| formula | symmetry | system | theory | result |
|---|---|---|---|---|
| ordered Sc0.25Ga0.25Al0.5N | Cmmm | +0.75% uniaxial strain along [100] | HSE06 hybrid DFT | unit cell dimension a 5.983 Å; unit-cell parameter b 8.361 Å; lattice constant c 2.996 Å; density ρ 4.979 g/cm3; mean NN distance 2.078 Å; shortest Al–neighbor distance in the first coordination shell 2.091 Å |
| Sr2PtAl | R3m | -2% uniaxial strain along [11-20] | GGA-PBEsol | atomic volume 32.8 Å³ per atom |
| ZrTi2NbGe2 | P4mm | - | r2SCAN meta-GGA | phonon resistivity ρph perpendicular to c at room temperature 28.14 μΩ-cm; phonon-limited resistivity along the c axis at room temperature 76.61 μΩ-cm; λ 0.401; electron MFP at room temperature 3.855 nm |
| SrCaMgSe3 | C2/c | - | DFT-LDA | orientationally averaged effective hole mass (harmonic average) 0.392 m_e |